Calculations on B8 magnesium telluride with HSE06+BSE yield a 589 nm refractive index with excitonic contributions included of 3.394.
With G0W0+BSE, we obtain for tetragonal mercurous iodide in I4/mmm (pressurized to 1 GPa) a 589 nm refractive index with excitonic contributions included of 3.437.
With HSE06+BSE, we obtain for cubic Ge1 Mg6 O8 in Fm-3m a 589 nm refractive index with excitonic contributions included of 1.819.
Calculations on tetragonal Al2 Hg1 O4 in P-42m with G0W0+BSE yield a 589 nm refractive index with excitonic contributions included of 1.963.
With HSE06+BSE, we obtain for monoclinic Bi1 Li1 O2 in P2_1/m a 589 nm refractive index with excitonic contributions included of 2.405.